{"formula": "cubic tetrafluorogermane", "sg": "I-43m", "xc": "LDA", "minimum optical phonon frequency ω_min at the Γ point (imaginary modes negative) [cm^-1]": 159.5}
{"formula": "tetragonal Au2NiZn3", "sg": "P4/mmm", "xc": "optPBE-vdW", "minimum optical phonon frequency ω_min at the Γ point (imaginary modes negative) [cm^-1]": 43.58}
{"formula": "cubic Au2GaMn", "sg": "Fm-3m", "xc": "PBEsol", "minimum optical phonon frequency ω_min at the Γ point (imaginary modes negative) [cm^-1]": 84.43}
{"formula": "V4Au", "sg": "I4/m", "xc": "PET-OMAD-S (machine-learned potential)", "minimum optical phonon frequency ω_min at the Γ point (imaginary modes negative) [cm^-1]": 138.0}
{"formula": "monoclinic GaK2Se6Tl", "sg": "Cm", "xc": "PET-OMat-S (machine-learned potential)", "minimum optical phonon frequency ω_min at the Γ point (imaginary modes negative) [cm^-1]": 27.00}
{"formula": "tetragonal BaIrZr", "sg": "P4/nmm", "xc": "PBEsol", "minimum optical phonon frequency ω_min at the Γ point (imaginary modes negative) [cm^-1]": 52.47}
{"formula": "Heusler-type trimanganese silicide", "case": "-1.2% uniaxial deformation along [001]", "xc": "PET-OMat-S (machine-learned potential)", "minimum optical phonon frequency ω_min at the Γ point (imaginary modes negative) [cm^-1]": 225.5}
{"formula": "Pb4GeS4Se", "sg": "R3m", "xc": "r2SCAN", "minimum optical phonon frequency ω_min at the Γ point (imaginary modes negative) [cm^-1]": -56.03}
{"formula": "rhombohedral Al2BiNaO6", "sg": "R3", "xc": "PBEsol", "minimum optical phonon frequency ω_min at the Γ point (imaginary modes negative) [cm^-1]": 166.6}
{"formula": "tetragonal AuPd2Sn", "sg": "P4/mmm", "xc": "N12", "remark": "doubtful: it relaxed to a cell whose proportions differ from the given one's by over 8%", "minimum optical phonon frequency ω_min at the Γ point (imaginary modes negative) [cm^-1]": 48.80}
{"formula": "orthorhombic AlIn3P2", "sg": "Ibam", "xc": "PET-OMAD-S (machine-learned potential)", "minimum optical phonon frequency ω_min at the Γ point (imaginary modes negative) [cm^-1]": 28.03}
{"formula": "trigonal S5SeSn3", "sg": "P31m", "xc": "PET-OMAD-S+D3(BJ) (machine-learned potential)", "minimum optical phonon frequency ω_min at the Γ point (imaginary modes negative) [cm^-1]": 61.29}
{"formula": "tetragonal Al3Au4", "sg": "I4/mmm", "case": "shear strain of +3.6% between the [110] and [001] directions", "xc": "r2SCAN", "minimum optical phonon frequency ω_min at the Γ point (imaginary modes negative) [cm^-1]": 39.28}
{"formula": "B2S3", "sg": "Cmc21", "case": "-0.5% uniaxial strain along [100]", "xc": "PBEsol", "minimum optical phonon frequency ω_min at the Γ point (imaginary modes negative) [cm^-1]": 155.3, "direction-averaged optical dielectric constant": 7.572, "direction-averaged n(0)": 2.752}
{"formula": "tetragonal HfNi3Zn4", "sg": "I4/mmm", "case": "constrained to the HfTi3Zn4 lattice", "xc": "MACE-MPA-0 (machine-learned potential)", "minimum optical phonon frequency ω_min at the Γ point (imaginary modes negative) [cm^-1]": -34.73}
{"formula": "hexagonal AlC2Ti2V", "sg": "P63mc", "xc": "PBEsol", "minimum optical phonon frequency ω_min at the Γ point (imaginary modes negative) [cm^-1]": 81.97, "ρ_ab (phonon-limited, 300 K) [μΩ cm]": 25.11, "phonon contribution to the c-axis resistivity at 300 K [μΩ cm]": 48.80, "electron-phonon coupling parameter": 0.193, "electron mean free path (EMFP) at 300 K [nm]": 8.447}
{"formula": "D1a Ni4W", "case": "+2.4% uniaxial deformation along [110]", "xc": "PBEsol", "minimum optical phonon frequency ω_min at the Γ point (imaginary modes negative) [cm^-1]": 177.2}
{"formula": "tetragonal HfTe", "sg": "I41md", "case": "shear strain of +6.75% between the [110] and [001] directions", "xc": "rev-vdW-DF2", "minimum optical phonon frequency ω_min at the Γ point (imaginary modes negative) [cm^-1]": 89.32}
{"formula": "monoclinic NbTaV3", "sg": "Cm", "xc": "r2SCAN", "minimum optical phonon frequency ω_min at the Γ point (imaginary modes negative) [cm^-1]": 130.0}
{"formula": "pyrochlore LHO", "xc": "r²SCAN+D3(BJ)", "minimum optical phonon frequency ω_min at the Γ point (imaginary modes negative) [cm^-1]": 55.25, "direction-averaged optical dielectric constant": 4.307, "direction-averaged n(0)": 2.075, "birefringence Δn (n_e − n_o)": 0.000}
{"formula": "tetragonal CuIn3S2Sb2", "sg": "P-4m2", "xc": "PBEsol", "minimum optical phonon frequency ω_min at the Γ point (imaginary modes negative) [cm^-1]": 26.27}
{"formula": "CoPt4Ni", "sg": "P4/mmm", "xc": "HISS", "remark": "doubtful: the run may have ended in a false, metastable or unconverged electronic or spin state", "minimum optical phonon frequency ω_min at the Γ point (imaginary modes negative) [cm^-1]": -138.4}
{"formula": "cubic InLiRh2", "sg": "Fm-3m", "xc": "HSE06", "minimum optical phonon frequency ω_min at the Γ point (imaginary modes negative) [cm^-1]": 163.9}
{"formula": "orthorhombic MoTi3", "sg": "Cmcm", "xc": "HSE06", "minimum optical phonon frequency ω_min at the Γ point (imaginary modes negative) [cm^-1]": -173.9}